Computed values

Formula & Method & Remark & Adsorption energy at the base of the step, with respect to an isolated atom (negative means binding) [eV] \\
\hline
stepped Ag(100) surface with a single Ir adatom at a close-packed step & r²SCAN+rVV10 & this method missed its lab check on metal adatoms; the adatom is metastable, as it's lower once it enters or rearranges the surface & -4.437 \\
isolated Ir adatom at the A step of stepped Re(0001) (square microfacet) & PBEsol & the same calculation in r2SCAN+rVV10 missed its lab check on metal adatoms & -8.993 \\
isolated Pt adatom at the A step of stepped Co(0001) (square microfacet) & RPBE & the same calculation in r2SCAN+rVV10 missed its lab check on metal adatoms & -5.336 \\
single Cr adatom at a triangular-microfacet step edge (B step) on the (111) face of Ir & RPBE & the same calculation in r2SCAN+rVV10 missed its lab check on metal adatoms & -3.669 \\